Simulation summary

[PBE+D3(BJ)] (010)-oriented ordered AlAs₀.₅P₀.₅ surface in Pmc2₁, 13.6-Å-thick slab: electron affinity = 3.87 eV
[PBEsol] (001)-oriented CoNi surface in Pmmn, 12.8-Å-thick slab: surface energy = 3.50 J/m2
[PBE] 2H-SiC in P63mc, (10-10) surface, 10.7 Å film, hydrogen-capped: electron affinity = 2.19 eV
[PBEsol] (100)-oriented LaNiBP surface in P4/nmm, 8.1-Å-thick slab: density of states within about 0.2 eV of the Fermi level = 0.424 states/eV per atom
[r²SCAN] GaAlNP in P3m1: formation energy = -0.57 eV/atom
[PET-MAD-S 1.6 (machine-learned potential)] (001)-oriented TaNb₂CN₂ surface in Immm, 18.9-Å-thick slab: surface energy = 1.83 J/m2
[PBE] ordered AlSb₀.₆P₀.₂As₀.₂ in P1 (remark: doubtful): electron effective mass = 0.34 m_e
[PBE+D3(BJ)] ordered In₀.₅Ga₀.₅Se₀.₇₅Te₀.₂₅ in P3m1: lattice constant a = 3.969 Å, lattice constant c = 16.49 Å